amorphous Ga-Zn oxide (Ga:Zn = 1:5), H atom (neighbours Ga at 1.59 Å (which has 3 O), Zn at 1.82 Å (3 O); nearest O at 2.62 and 2.88 Å) at an O vacancy holding two H (charge +1; as two H on metals; the missing O was bonded to 2 Ga and 1 Zn; nearest metals Ga at 1.7 Å, Zn at 1.8 Å, Ga at 2.9 Å, Zn at 3.5 Å and Zn at 3.5 Å) by HSE06 on r2SCAN geometries (remark: a learned potential made the glass; this form is never the stable one in HSE06) => net s spin on the atom (in its PAW sphere) 0.013 electrons
F dopant at the O site of amorphous In-Zn-O with cation ratio In:Zn = 1:3, n-type limit (EF at the CBM), ½F2 and ½O2 reservoirs, O site with pre-defect bonds Zn–O 1.95, 1.99, 2.04 Å and In–O 2.08 Å by HISS (remark: a learned potential made the glass; not checked against measurements; one site in one model; may include the glass's own relaxation; the ion has left its site, so it's more like an interstitial near a neutral vacancy) => formation energy (charge -1) 0.23 eV
inward diffusion of N at the Ru(0001) surface, the most weakly bound atom of an adsorbed layer of 5.2 N atoms/nm² (3 per cell), with the others left on the surface, from its most stable site on the surface to that up to 2.15 Å deep by BEEF-vdW on rescaled rev-vdW-DF2 geometries (remark: not checked against measurements) => overall barrier (without zero-point energy) 2.71 eV
gaseous GaI2, name: gallium diiodide by ωB97X-D3(BJ) => harmonic wavenumber (mode 1 of 3 in ascending order) 60 cm-1, harmonic wavenumber (mode 2 of 3 in ascending order) 213 cm-1, harmonic wavenumber (mode 3 of 3 in ascending order) 283 cm-1
trisilylamine adsorbed on bare TiN(111), ending in Ti, coverage 1.08 per nm², intact by rev-vdW-DF2 (remark: may include a change of the slab's magnetic state; at best metastable, as a reacted form is lower in r2SCAN+rVV10) => shortest bond from adsorbate N to surface Ti 2.10 Å
pristine m-HfO2(-111), ordered monolayer of the phosphonic acid C12H11O3P (R-PO(OH)2 → RPO3H* + H*, R = biphenyl-4-yl, H* on a surface anion), coverage 4.58 molecules nm⁻², 2 per surface cell by r2SCAN+rVV10 on rev-vdW-DF2 geometries (remark: not checked against measurements; a proton has passed between the heads, so the equation gives their average form) => reaction energy per molecule (from the uncoated surface and the gas, negative if favourable) -3.48 eV
indium gallium oxide (amorphous, 1 In per 5 Ga), Ga atom (bonded to 5 O; 3.67 Å from the defect) at interstitial H (charge -1; as a hydroxyl; nearest metals Ga at 2.5 Å, Ga at 2.5 Å, Ga at 2.7 Å, Ga at 3.0 Å and Ga at 3.1 Å) by HSE06 on r2SCAN geometries (remark: such values missed their lab check; a learned potential made the glass; metals trap two of the electrons, and in HSE06 such forms are almost never as stable as charge +1; includes a lasting rearrangement of the glass) => quadrupole coupling C_Q of ⁷¹Ga 27.0 MHz
otherwise H-covered Si(110), reaction SiCl3* + H* → SiCl2* + HCl(g) (elimination from an adsorbed fragment; the group's Cl leaves with the other site's H, and its Si atom bonds to that site) at two bonded surface atoms (Si-SiCl3 and Si-H), 1.25 nm² cell by transition-state theory on r2SCAN+rVV10 (remark: not checked against measurements) => log10 of the rate constant of crossing the barrier in s⁻¹ (400 °C) -8.2, log10 of the rate constant of crossing the barrier in s⁻¹ (600 °C) -3.2, log10 of the rate constant of crossing the barrier in s⁻¹ (800 °C) 0.0, log10 of the rate constant of crossing the barrier in s⁻¹ (1000 °C) 2.1